## dried a-SiO2 substrate with strained Si exposed at the surface and free OH at 1.4 groups/nm², reaction O-H* + PCl3 → O-PCl2* + HCl, 1.45 nm² periodic slab model
rev-vdW-DF2//r²SCAN+rVV10 results
remark: r2SCAN+rVV10 missed its lab check on barriers; one patch of a glass that a learned potential made; the slab has a lower form
activation energy E_a referenced to the adsorbed state: 1.25 eV
E_TS relative to the separated reactants: 0.72 eV